r2SCAN+U gives ordered Ba0.25Sr0.75CaCoP2O8 in P1 a cell volume per atom of 12.8 Å³/atom.

r2SCAN+rVV10 predicts that LaBi3Te6 in P21/m has a K0 of 33 GPa.

DD-r2SCANH with spin-orbit coupling gives HfTeO5 in Cc an Eg^dir − Eg (DD-r2SCANH) of 0.04 eV.

the study of a defect (r2SCAN, along one configuration coordinate) predicts that an In_{Zr} center in ferroelectric orthorhombic zirconium dioxide has a defect luminescence FWHM at 300 K of 0.64 eV and a total Huang-Rhys (HR) factor of the defect centre of 20.2.

r²SCAN gives HgIn2Se3 in C2/m a r2SCAN high-frequency relative permittivity of 6.89.

HSE06 predicts that In2TeS2 in Cc has a calculated minimum direct band gap of 1.94 eV and a calculated band gap in the presence of spin-orbit coupling of 1.84 eV.

r²SCAN gives the (11-20) surface of YNiIn in P-62m (no spin) a surface energy γ of 1.36 J/m².

r2SCAN+D4 predicts that SiAs4Te7 in P-3m1 has a shear modulus G of 25 GPa and a tensile modulus of 61 GPa.